According to RPBE, diffusion of the pair of substitutional Cu and a vacancy on Ni sites along the Σ7 (321)[-111] symmetric tilt grain boundary in CsCl-type NiAl (remark: not checked against measurements) has a defect formation energy at the boundary minus that of the same defect in bulk NiAl of -0.31 eV.